reaction COH* → OH* + C* on the Si-terminated tetragonal MoSi2(112) surface
functional: rev-vdW-DF2
remark: this method missed its lab check
Ea from the adsorbed reactant: 1.07 eV

bixbyite In2O3 in Ia-3, Bi on In's site, on the In site with 6 O neighbours at a mean 2.19 Å, net spin 1 μB at charge +1 and 0 μB at charge 0
functional: HISS
remark: the host also self-traps holes; such barriers missed their lab check, and real ones can be far lower
classical hole capture barrier at charge 0 from the configuration coordinate diagram: 0.52 eV
Marcus barrier for hole capture in charge state 0: 0.41 eV

unsaturated bond on a Si atom bonded to three other Si atoms, close to the interface of Si2N2O on Si(001), 1.0 Å into the Si from interface 2, total charge 0, reaction: Si• + H2 → Si-H + H
functional: RPBE + transition-state theory with a kT/h prefactor
remark: one path at one site in one model; the released atom ends up bonded, not free; an end point may not be fully relaxed; the same calculation in HSE06 missed its lab check
log₁₀ of the forward reaction rate (s⁻¹) including zero-point energy at 125 °C: 4.6
log₁₀ of the forward reaction rate (s⁻¹) including zero-point energy at 400 °C: 8.2

loss of one O atom from adsorbed HCO to the Co/Si-terminated CoSi(100) surface, leaving CH* and O*
functional: rev-vdW-DF2
TS C···O distance (bond cleavage): 1.89 Å
transition-state imaginary-mode wavenumber with immobile slab atoms, sign dropped: 310 cm^-1
q_Bader(ads) at the TS: -1.57 e
ZPE correction to the forward barrier: -0.06 eV

isolated neutral Zn–Bi atom pair, lowest-lying state found, rV(r)/(Z_1Z_2) in atomic units
functional: scalar-relativistic r2SCAN
remark: not checked against measurements
screening function χ at an internuclear separation of 0.35 Å: 0.0847
screening function χ at an internuclear separation of 0.4 Å: 0.0667
screening function χ at an internuclear separation of 0.45 Å: 0.0532
screening function χ at an internuclear separation of 0.5 Å: 0.0423
screening function χ at an internuclear separation of 0.6 Å: 0.0268
screening function χ at an internuclear separation of 0.7 Å: 0.0177

Si–O bond cleavage by HCl in the low-k organosilicate cluster model Si(CH3)3-OSiH3 in aqueous solution, with 3 extra waters treated explicitly, 1 mol L⁻¹ preassembled etchant, direct pathway involving no adduct
functional: ωB97M-V/C-PCM//B3LYP-D4
remark: this method missed its lab check
Gibbs free energy barrier at 25 °C (largest rise from the reactants or any preceding minimum): 86.8 kJ mol⁻¹
per-bond log10 TST rate (rate in s⁻¹) for 1 M preassociated etchant at T = 25 °C: -2.4

interstitial Cl in amorphous In-Ga oxide (In:Ga = 3:1), at a site where it rests at charge -1 as a chloride ion, with Cl bonded to In at 2.56 Å, In at 2.63 Å, Fermi level at the conduction band minimum, against ½Cl2
functional: r²SCAN
remark: a learned potential made the glass; not checked against measurements; one site in one model
E_f (q = -1): -0.11 eV

P42/nmc tetragonal ZrO2 containing 3.12% strontium and 3.12% tungsten on the metal sites, stress-free, Zr30SrWO64 SQS supercell, one configuration
functional: LDA
remark: not checked against measurements
one third of the trace of the optical dielectric tensor: 5.58

missing O atom near the interface of amorphous HfO2 with amorphous In3GaZn2O8, z = 6.6 Å into a-In3GaZn2O8 (z = 0 at interface 2), bonding neighbors: 1 Ga, 1 In, 1 Zn
functional: r²SCAN
remark: one site in one model; a metastable level in HSE06; the glass itself may hold the carrier; the defect moves or rebonds away from this site; a nearby site is lower; a lower state of another sort isn't counted; not converged with the cell's size; a lower structure may be missing; the same calculation in HSE06 missed its lab check
defect level (+2/+1) above EV of a-In3GaZn2O8: 1.12 eV

aluminium antimonide in #216, Zr_Al at the ISF on the (111) plane, q = +1
functional: r2SCAN (VASP)
remark: not checked against measurements; uncertain by about 0.005 eV from the potential step across the fault
dopant segregation energy at the site closest to the fault plane, taken from the side of the polar fault with the lower dopant energy, negative values meaning segregation is favored: -0.100 eV

As dangling bond with mixed Al/Ga/In back bonds (one of each) near the As-terminated In0.5Ga0.5As(001)/Al2O3 interface, 1.1 Å into the In0.5Ga0.5As from interface 1, the upper As-terminated (001) face of In0.5Ga0.5As against Al2O3, total charge 0, reaction: As• + H2 → As-H + H
functional: HISS
remark: one path at one site in one model; the released atom ends up bonded, not free; not checked against measurements
energy of the final state relative to the initial state: -0.38 eV

2H-aluminium nitride, nitrogen monovacancy (V_N), charge state +3, free-carrier scattering neglected, defect concentration 1 × 10²⁰ cm⁻³, directionally averaged
functional: r2SCAN + T-matrix and Boltzmann transport
remark: this method missed its lab check on dopants that give free carriers; the defect's scattering is probably a little low; a lower structure may have been missed; this charge state may not be the stable one
kL (T = 300 K, boundary scattering length 20 nm): 25.0 W/(m·K)
kL (T = 300 K, boundary scattering length 100 nm): 48.3 W/(m·K)
kL (T = 300 K, boundary scattering length 1000 nm): 82.4 W/(m·K)

Ga,Nb-codoped polar orthorhombic Hf0.5Zr0.5O2 (Pca2₁) with 12.5% Ga and 12.5% Nb on the cation sites, stress-free, Hf12Zr12Ga4Nb4O64 SQS supercell, one configuration
functional: r2SCAN+rVV10
remark: not checked against measurements; uncertain, as one strain is very soft
Hill bulk modulus, BH: 163 GPa
VRH shear modulus: 91 GPa

rutile-type TiO2–HfO2 superlattice with (110) interfaces, 1/1 cation-layer repeat, stress σ = 0, SG Pm, ideal rutile axes, a ≤ b
functional: r2SCAN+rVV10
remark: not checked against measurements; undoped rutile TiO2 comes out much too soft
site-averaged Ti polar displacement δa: 0.131 Å
avg. Ti polar shift ∥ b: 0.131 Å
average Ti polar off-centering along c: 0.073 Å

gas-phase dissociation TaCpCl4⁺ → TaCl4⁺ + Cp
functional: ωB97M-V//ωB97X-D3(BJ)
remark: not checked against measurements
dissociation energy D_0: 0.88 eV

amorphous InGaZnO4 of low density (5.53 g/cm³), Ga atom (bonded to 5 O; 3.77 Å from the defect) at interstitial H (charge -1; as H on metal; nearest metals In at 1.9 Å, In at 2.0 Å, Zn at 2.2 Å, Ga at 3.2 Å and Zn at 3.3 Å)
functional: HSE06 on r2SCAN geometries
remark: such values missed their lab check; a learned potential made the glass; usually not the lowest form at this charge
⁷¹Ga NMR quadrupolar coupling parameter C_Q: -22.5 MHz